Simulation summary

Formula	Space group	Case	Theory	Remark	Result
Hg<sub>3</sub>MgS<sub>4</sub>	P-43m	-	DD-r²SCANH with spin-orbit coupling	-	E<sub>g</sub>^dir − E<sub>g</sub> (DD-r2SCANH) 0.00 eV
GaNiY<sub>2</sub>Si<sub>5</sub>	Amm2	-	r2SCAN meta-GGA	-	magnetic moment per atom 0.0 μB per atom
CaAs<sub>2</sub>O<sub>6</sub>(10-11) surface	P-31m	-	r2SCAN meta-GGA	-	cation-site H<sub>2</sub>O adsorption energy -1.12 eV; cation-site CO adsorption energy -0.38 eV; adsorption energy difference (CO minus H<sub>2</sub>O) at a metal or metalloid cation site 0.74 eV
Nb<sub>4</sub>N<sub>5</sub>	I4/m	F<sub>i</sub>	r2SCAN meta-GGA	-	interstitial fluorine binding energy 0.03 eV; effective volume of one added fluorine atom 6.9 Å^3; total magnetic moment of the cell with one extra F atom relative to the pristine cell 0.00 μB
delafossite CuPrO<sub>2</sub>	-	-	r2SCAN meta-GGA	-	calculated density 5.55 g/cc; formation energy ΔE<sub>cp</sub> relative to the most competing phases 35 meV atom⁻¹
In<sub>3</sub>MnBi<sub>12</sub>O<sub>28</sub>	P1	-	r²SCANh	-	formation energy per atom -1.3 eV per atom
Pd<sub>9</sub>Ta<sub>2</sub>Zr	I4/mmm	C<sub>i</sub>	r2SCAN meta-GGA	-	interstitial carbon binding energy -0.99 eV; effective volume of one added carbon atom 8.3 Å^3; total magnetic moment of the cell with one extra C atom relative to the pristine cell 0.00 μB
CuLa<sub>2</sub>CsSe<sub>4</sub>	Cmcm	-	DD-r²SCANH with spin-orbit coupling	-	calculated bandgap 2.1 eV
ErKBr<sub>4</sub>	P2/c	-	PBE0	4f levels left out	PBE0 band gap 6.12 eV
Fe<sub>8</sub>TaO<sub>32</sub>P<sub>7</sub>	P1	-	r²SCAN+U	-	maximum local moment m<sub>max</sub> 3.86 μB; net magnetization 0.00 T; energetic preference for ferromagnetism over the lowest-lying alternative ordering -16 meV per magnetic atom
Sn<sub>8</sub>Zn<sub>7</sub>CaAs<sub>16</sub>(100) surface	I-4	-	r2SCAN meta-GGA	-	surface energy σ 0.6 J m-2
Cd<sub>2</sub>HgMg<sub>2</sub>Se<sub>5</sub>	I-4m2	-	r2SCAN meta-GGA	-	electronic part of the relative permittivity at the r²SCAN level 6.13
Ga<sub>4</sub>RuCo<sub>3</sub>	Pmmm	-	r2SCAN meta-GGA	-	magnetic moment per atom 0.0 μB per atom
Ta4W2Mo3	P-3m1	(11-20) surface	r2SCAN meta-GGA	-	work function Φ 4.7 eV
Ga<sub>2</sub>CoFe<sub>4</sub>(0001) surface	R-3m	-	r2SCAN meta-GGA	-	non-dissociative NH<sub>3</sub> adsorption energy with the r2SCAN functional -0.91 eV
LiCs<sub>2</sub>AsO<sub>4</sub>	Cmc2<sub>1</sub>	-	r2SCAN meta-GGA	-	calculated bandgap 4.8 eV